Calculated properties

## Al2Ca [Fd-3m, No. 227], random substitution of aluminum by calcium, Al-site fraction 9%, overall site fraction 5.9/100
GGA-PBEsol results
d_min(Ca–Ca): 3.01 Å
closest Ca···Al contact: 2.89 Å
d_min(Al–Al): 2.61 Å